{"formula": "wurtzite-phase Al0.67Sc0.33N (0001) layer between two grounded Rh-terminated RhAl (001) contacts", "case": "8 cation planes thick, ordered alloy with zigzag chains of the rarer cation, CsCl-type RhAl strained to fit the film, abrupt single-domain model, at the interface that the polarization points toward", "xc": "r2SCAN+rVV10", "remark": "not checked against measurements; the electrode is strained by up to 5.3%", "areal density of N(film)–Rh(electrode) contacts [per nm²]": 7.2, "minimum N(film)–Rh(electrode) interatomic distance d_min [Å]": 2.38, "mean separation of film N and electrode Rh atoms in contact across the interface [Å]": 2.44, "areal density of Al(film)–Rh(electrode) contacts [per nm²]": 21.7, "minimum Al(film)–Rh(electrode) interatomic distance d_min [Å]": 2.47, "mean separation of film Al and electrode Rh atoms in contact across the interface [Å]": 2.69}